DFT results

At the r²SCAN+rVV10 level, zirconium substituting for gallium in tetragonal GaAlSb2 (space group P-4m2) (ordered phase of the alloy) shows a nearest-neighbour Zr–Sb distance, charge state +1 of 2.81 Å, a Zr dopant offset from the lattice site at q = +1 of 0.09 Å, a nearest-neighbour Zr–Sb distance, charge state 0 of 2.82 Å and a Zr dopant offset from the lattice site at q = 0 of 0.03 Å.